hexagonal tantalum diboride (P63/mmc) | GGA-PBEsol (remark: without LO-TO splitting) | top optical phonon: 895 cm⁻¹
HgZnS2 (Cm) | Stillinger-Weber (force field) (remark: without LO-TO splitting) | top optical phonon: 446 cm⁻¹